DFT results

[DFT (r2SCAN)] Zn2SnO4 (P4122), Be on Sn's site (remark: this charge state isn't settled): Bader charge on Be for defect charge state q = +2 = 1.76 e, Bader charge on Be for defect charge state q = +1 = 1.76 e, Bader charge on Be for defect charge state q = -1 = 1.76 e, Bader charge on Be for defect charge state q = -2 = 1.76 e